DFT results

Compound, Case, Method, Effective coordination number of nitrogen, Mean interatomic distance from N to its bonded neighbors [Å]
"(Zn, Ti) co-doped layered hexagonal GaN with 12.5% Zn and 12.5% Ti on the cation sites, layers held flat", "stress-free, one quasi-random Ga36Zn6Ti6N48 cell", r2SCAN+rVV10, 3.7, 1.959
"zinc blende Al₀.₆₇Sc₀.₃₃N doped with Ge on 6.25% of cation sites, charge-compensated by cation vacancies on 2.08% of cation sites", "stress-free, one quasi-random Al28Sc16Ge3N48 cell", r2SCAN+rVV10, 3.7, 1.944
wurtzite AlN with Ca on 16.7% of the cation sites and Si on 16.7% of the cation sites, "stress-free, one quasi-random Al32Ca8Si8N48 cell", r2SCAN+rVV10, 3.3, 1.869
zinc blende Al0.75Sc0.25N with Hf on 6.25% of the cation sites and compensating vacancies on 2.08% of the cation sites, "stress-free, one quasi-random Al32Sc12Hf3N48 cell", r2SCAN+rVV10, 3.8, 1.946
rock salt GaN with Ca on 4.17% of the cation sites and Si on 4.17% of the cation sites, "stress-free, one quasi-random Ga44Ca2Si2N48 cell", r2SCAN+rVV10, 5.7, 2.100
"(Zn, Ta) co-doped layered hexagonal AlN with 16.7% Zn and 8.33% Ta on the cation sites, layers held flat", "stress-free, one quasi-random Al36Zn8Ta4N48 cell", r2SCAN+rVV10, 4.5, 1.970
wurtzite-type AlN with magnesium substituted on 8.33% and silicon on 8.33% of the cation sites, "(0001) film at +3% biaxial strain, one quasi-random Al40Mg4Si4N48 cell", r2SCAN+rVV10, 3.8, 1.906
"Ca/V co-doped zinc-blende AlN (16.7% Ca and 8.33% V, as fractions of cation sites)", "stress-free, one quasi-random Al36Ca8V4N48 cell", r2SCAN+rVV10, 3.4, 1.899
wurtzite Al₀.₆₇Sc₀.₃₃N doped with 12.5% B on the cation sites, "stress-free, one quasi-random Al26Sc16B6N48 cell", r2SCAN+rVV10, 2.9, 1.796
"(Ca, Ta) co-doped layered hexagonal AlN with 16.7% Ca and 8.33% Ta on the cation sites, layers held flat", "stress-free, one quasi-random Al36Ca8Ta4N48 cell", r2SCAN+rVV10, 4.2, 1.993
rock salt GaN with Mg on 16.7% of the cation sites and Nb on 8.33% of the cation sites, "stress-free, one quasi-random Ga36Mg8Nb4N48 cell", r2SCAN+rVV10, 5.8, 2.118
"Ca/Hf co-doped zinc-blende AlN (8.33% Ca and 8.33% Hf, as fractions of cation sites)", "stress-free, one quasi-random Al40Ca4Hf4N48 cell", r2SCAN+rVV10, 3.7, 1.918
wurtzite-type GaN with magnesium substituted on 16.7% and zirconium on 16.7% of the cation sites, "(0001) film at 0% biaxial strain, one quasi-random Ga32Mg8Zr8N48 cell", r2SCAN+rVV10, 3.9, 1.988
wurtzite GaN with Mg on 8.33% of the cation sites and Zr on 8.33% of the cation sites, "(0001) film at +2% biaxial strain, one quasi-random Ga40Mg4Zr4N48 cell", r2SCAN+rVV10, 3.9, 1.984
wurtzite-type AlN with calcium substituted on 16.7% and titanium on 16.7% of the cation sites, "(0001) film at +1% biaxial strain, one quasi-random Al32Ca8Ti8N48 cell", r2SCAN+rVV10, 3.5, 1.925
layered hexagonal (held flat) Al0.75Sc0.25N with Y on 2.08% of the cation sites, "stress-free, one quasi-random Al35Sc12YN48 cell", r2SCAN+rVV10, 4.6, 2.002